{"compound": "clean AlN(0001)-2×2 with Al adatoms", "system": "neutral Sc atom on Al's site, 1.00 nm² cell", "method": "r²SCAN+rVV10", "remark": "includes a rearrangement of the surface", "mean length of the Sc atom's bonds to the host (in an adatom's place) [Å]": 2.83}